Simulation summary

Q: What does r²SCAN give for LaScMgPt2 (I-4m2)?
A: The C11 is 121 GPa, the C12 is 79.3 GPa, the C13 is 78.7 GPa, the C33 is 155 GPa, the C44 is -0.2 GPa and the C66 is 30.6 GPa.

Task: estimate the r²SCAN result for Gd2RuOsP2O2 (P-4m2).
Answer: electric field gradient (EFG) V_zz at gadolinium nuclei 9.55 ×10²¹ V/m², EFG asymmetry parameter η at the Gd site 0.05, Gd NQCC (absolute value) 293 MHz, highest ν_NQR(Gd) 147 MHz, electric field gradient (EFG) V_zz at ruthenium nuclei 7.15 ×10²¹ V/m² and EFG asymmetry parameter η at the Ru site 0.00

Q: What does r²SCAN+rVV10 shifted to the HSE06 gap give for TlI3 (Pnma)?
A: The refractive index n along [100] at λ = 589 nm is 3.88, the refractive index n_b at 589 nm is 2.27 and the refractive index n_c at 589 nm is 3.27.

Q: What does r²SCAN+rVV10 give for LiPd2S3 (R-3m)?
A: The electron DOS mass m_de is 0.70 m₀, the electron effective density of states (Nc) at 300 K is 1.5e+19 cm⁻³, the gap to the next-higher conduction band is 0.26 eV, the hole effective mass m_p* is 0.97 m₀, the effective hole mass for density of states calculations is 2.9 m₀ and the N_V (300 K) is 1.2e+20 cm⁻³.

Q: What does r²SCAN give for the 121Sb Mössbauer spectrum of Hf4SnSb7 (Pm)?
A: The site-averaged isomer shift δ_IS (rel. to InSb) is 0.13 mm/s.

Task: estimate the r²SCAN result for Sc3Hf4TiN8 (R-3m) (remark: metallic, and in good metals electrons carry most of the heat).
Answer: Pugh's ductility index (B/G) 1.33, longitudinal wave velocity 7.32 km/s, speed of sound (transverse waves) 4.48 km/s, average sound velocity 4.95 km/s, θ_D 657 K and κ_min 1.8 W/mK

Q: What does r²SCAN give for Ba2PdIn2 (C2/m)?
A: The imaginary part of the dielectric constant due to interband transitions at 0.5 eV is 54, the imaginary part of the dielectric constant due to interband transitions at 0.75 eV is 39, the imaginary part of the dielectric constant due to interband transitions at 1 eV is 23, the imaginary part of the dielectric constant due to interband transitions at 1.25 eV is 20, the imaginary part of the dielectric constant due to interband transitions at 1.5 eV is 17 and the imaginary part of the dielectric constant due to interband transitions at 2 eV is 11.

Task: estimate the r²SCAN+rVV10 result for HfTa2Se6 (C2/m).
Answer: density of states at the Fermi level with spin-orbit coupling 0.52 per eV per atom

Task: estimate the r²SCAN result for NbSb3(PO4)6 (R3).
Answer: mean atoms-in-molecules (AIM) charge on Nb 3.01 e, mean atoms-in-molecules (AIM) charge on Sb 2.94 e, mean atoms-in-molecules (AIM) charge on P 3.90 e and mean atoms-in-molecules (AIM) charge on O -1.47 e

Task: estimate the r²SCAN+rVV10 result for CsK2CuS2 (Pnnm).
Answer: electric field gradient (EFG) V_zz at cesium nuclei 5.46 ×10²¹ V/m², EFG asymmetry parameter η at the Cs site 0.00, Cs NQCC (absolute value) 0.453 MHz, highest ν_NQR(Cs) 0.097 MHz, electric field gradient (EFG) V_zz at potassium nuclei -1.03 ×10²¹ V/m² and EFG asymmetry parameter η at the K site 0.38

Q: What does r²SCAN give for Ca6RhGa2 (P-62m)?
A: The lightness in the CIE L*a*b* color space is 84, the a* (CIELAB colour) is -2, the color parameter b* is 11 and the chroma C* is 11.

Task: estimate the r²SCAN+U+rVV10 result for Ba2MnBr6 (P21/c).
Answer: first-neighbor distance r(Mn–Br) 2.64 Å and first-neighbor distance r(Ba–Br) 3.24 Å

Q: What does r²SCAN give for CaNiRuB2 (I-4m2)?
A: The D(E_F) is 0.14 per eV per atom.

Q: What does r²SCAN give for La2PdAl3 (P63/mmc)?
A: The atomic volume is 22 Å³ per atom.

Q: What does r²SCAN+U give for Cs3NiF7 (P4/mbm)?
A: The mean Bader basin volume V_Bader of Cs is 34.0 Å^3, the mean Bader basin volume V_Bader of Ni is 6.0 Å^3 and the mean Bader basin volume V_Bader of F is 14.9 Å^3.

Q: What does GW (G₀W₀@r²SCAN) give for Ca2Mg(CO3)3 (P31c)?
A: The calculated band gap is 8.6 eV.

Task: estimate the r²SCAN + SOC result for Rb3Li3Sb2 (R-3m).
Answer: valence-band spin splitting Δ_v 0.00 meV, spin-splitting parameter α of the valence band 0.00 eV Å, conduction band spin-splitting energy 0.00 meV and CB spin-splitting coefficient α 0.00 eV Å

Q: What does r²SCAN give for YRhIn4 (Cmcm)?
A: The reflectance at a wavelength of 450 nm is 57 %, the reflectance at a wavelength of 550 nm is 59 %, the reflectance at a wavelength of 633 nm is 59 % and the reflectance at a wavelength of 650 nm is 59 %.

Q: What does r²SCAN give for Ba2CdZnO2Se2 (P3m1)?
A: The mean Bader basin volume V_Bader of Ba is 26.7 Å^3, the mean Bader basin volume V_Bader of Cd is 21.0 Å^3, the mean Bader basin volume V_Bader of Zn is 14.9 Å^3, the mean Bader basin volume V_Bader of O is 18.1 Å^3 and the mean Bader basin volume V_Bader of Se is 34.3 Å^3.

Task: estimate the r²SCAN+rVV10 result for K3MnPu2S6 (C2/m).
Answer: normalized first moment of the occupied Pu 5f projected density of states about E_F -1.46 eV, 3p orbital population per S atom (occupied states) 4.8 and normalized first moment of the occupied S 3p projected density of states about E_F -2.82 eV

Q: What does r²SCAN+rVV10 give for NaMgTeI (P3m1)?
A: The hole effective mass m_h* in the (001) plane is 0.79 m₀ and the hole mass parallel to the c-axis is 9.9 m₀.

Task: estimate the r²SCAN result for Sr6CaSn3N2 (Cmmm).
Answer: mean atoms-in-molecules (AIM) charge on Sr 1.32 e, mean atoms-in-molecules (AIM) charge on Ca 1.36 e, mean atoms-in-molecules (AIM) charge on Sn -1.75 e and mean atoms-in-molecules (AIM) charge on N -2.03 e

Task: estimate the r²SCAN result for RaSrInSbO6 (F-43m).
Answer: 5p orbital population per Sb atom (occupied states) 1.1, centroid of the occupied Sb 5p PDOS (E_VBM = 0) -4.32 eV, 2p orbital population per O atom (occupied states) 5.2 and centroid of the occupied O 2p PDOS (E_VBM = 0) -1.72 eV

Task: estimate the r²SCAN result for Na3Sr2SbO6 (C2/m).
Answer: C46 -14.8 GPa

Task: estimate the r²SCAN result for LiAc2NbO6 (P21/c).
Answer: electric field gradient (EFG) V_zz at lithium nuclei -0.048 ×10²¹ V/m², EFG asymmetry parameter η at the Li site 0.84, Li NQCC (absolute value) 0.046 MHz, highest ν_NQR(Li) 0.026 MHz, electric field gradient (EFG) V_zz at actinium nuclei -22.0 ×10²¹ V/m² and EFG asymmetry parameter η at the Ac site 0.47

Task: estimate the r²SCAN result for Ti5Mo4Pd (P4/mmm).
Answer: calculated band gap 0.0 eV

Q: What does r²SCAN give for Ti2IrPt (P4/mmm)?
A: The worst-axis ρ_0λ is 10.3 ×10⁻¹⁶ Ω m².

Q: What does r²SCAN give for Ti3Co2 (P4/mmm)?
A: The free-carrier plasma frequency is 3.41 eV, the r.m.s. Fermi speed is 2.96 ×10⁵ m/s, the ρλ is 14.0 ×10⁻¹⁶ Ω m², the minimum plasma frequency is 2.68 eV, the maximum plasma energy ħω_p is 3.72 eV and the electrical resistivity times electron mean free path (ρ·λ) for transport along the best axis is 12.3 ×10⁻¹⁶ Ω m².

Q: What does r²SCAN give for La2CuN (Cmcm)?
A: The mean atoms-in-molecules (AIM) charge on La is 1.39 e, the mean atoms-in-molecules (AIM) charge on Cu is -0.96 e and the mean atoms-in-molecules (AIM) charge on N is -1.81 e.

Q: What does r²SCAN give for La6CuIn3 (Pnnm)?
A: The mean atoms-in-molecules (AIM) charge on La is 1.07 e, the mean atoms-in-molecules (AIM) charge on Cu is -1.58 e and the mean atoms-in-molecules (AIM) charge on In is -1.61 e.

Q: What does r²SCAN give for CaRh4Sn6 (I-42m)?
A: The average interband ε₂ between 800 and 2500 nm is 15.

Q: What does r²SCAN give for Nb3Fe8Al (P3m1)?
A: The D(E_F) is 0.76 per eV per atom.